| compound | system | functional | remark | result |
|---|---|---|---|---|
| free-standing (001) slab of polar orthorhombic (Pca21) Hf₀.₅Zr₀.₅O₂ with 6 cation layers | polar axis c, Hf and Zr in alternate planes, 1×2 cell, with 2 × (OH⁻ added on the positive face and H⁺ added on the negative face), doped with 1 Y for Hf and 1 interstitial H per 53 Å² cell, dopants in the outermost cation layer at the polarization's negative face | r2SCAN on r2SCAN+rVV10 geometries | not checked against measurements | E_sol relative to bixbyite Y₂O₃ and H₂O (taken up) and monoclinic HfO₂ (given off) -1.627 eV per Y |
| free-standing (1̄11) slab of monoclinic (P21/c) HfO₂ with 6 cation layers | bare, doped with 2 Y for Hf and 1 O vacancy per 44 Å² cell, dopants in the second cation layer | LDA on r2SCAN+rVV10 geometries | not checked against measurements; includes a move of the O vacancy to the surface | dopant formation energy with bixbyite Y₂O₃ as source and monoclinic HfO₂ as sink 0.159 eV per Y; vacuum-level offset of the doped film minus that of the undoped film (dopant-side face relative to the opposite face) -0.77 eV |
| free-standing (001) slab of monoclinic (P21/c) ZrO₂ with 6 cation layers | 2×1 cell, bare, doped with 1 Y for Zr and 1 interstitial H per 54 Å² cell, dopants in the outermost cation layer | one-shot HSE06 on r2SCAN+rVV10 orbitals and geometries | not checked against measurements | E_sol relative to bixbyite Y₂O₃ and H₂O (taken up) and monoclinic ZrO₂ (given off) -1.331 eV per Y |